- Ca$_4$MgZnO$_6$ (space group #12): BEEF-vdW formation energy from the elements -2.68 eV per atom
- Sr$_4$SeTe$_2$S (space group #65): LDA+SOC reciprocal of the direction-averaged inverse hole effective mass 0.297 m_0, Hill shear modulus 27.66 GPa, Hill-averaged Young's modulus 68.81 GPa, maximum zone-centre phonon frequency ω$_{max}$ of the modelled cell 180.5 cm⁻¹, mixing enthalpy with respect to Cmmm Sr$_4$SeTe$_3$ and Cmmm Sr$_4$SeS$_3$ 58.08 meV/atom, Poisson's ratio from the Hill-averaged bulk and shear moduli 0.244
- Ag2ScGaSe4 (space group No. 82): PET-MAD-S 1.6 (machine-learned potential) compression modulus 52 GPa
- SnSeTe (space group #186), with the lattice vectors of TiSeTe: optB88-vdW density of states within about 0.2 eV of the Fermi energy 0.568 states/eV per atom